* CdTe [F-43m], (100) biaxial tension, equal in-plane strains, zero out-of-plane normal stress: RPBE (remark: not checked against measurements; in r2SCAN an instability sets in before the peak) ideal biaxial strength (first maximum of the true stress) 6.62 GPa, biaxial engineering strain at peak stress 27 %
* TaAl3 [I4/mmm], D0₂₂ structure, equibiaxial tension in (001), normal direction relaxed: RPBE (remark: not checked against measurements) ideal biaxial strength (first maximum of the true stress) 20.0 GPa, biaxial engineering strain at peak stress 14 %
* Ru [Fm-3m], (110) biaxial tension, equal in-plane strains, zero out-of-plane normal stress: RPBE (remark: not checked against measurements; in r2SCAN an instability sets in before the peak) ideal biaxial strength (first maximum of the true stress) 40.0 GPa, biaxial engineering strain at peak stress 14 %
* ZnO [P63mc], wurtzite structure, in biaxial tension in (0001), equal strains in the plane, free along its normal: PBEsol (remark: not checked against measurements) ideal biaxial strength (first maximum of the true stress) 10.3 GPa, biaxial engineering strain at peak stress 6.5 %
* GaSb [F-43m], (110) biaxial tension, equal in-plane strains, zero out-of-plane normal stress: PBEsol (remark: not checked against measurements) ideal biaxial strength (first maximum of the true stress) 8.40 GPa, biaxial engineering strain at peak stress 14 %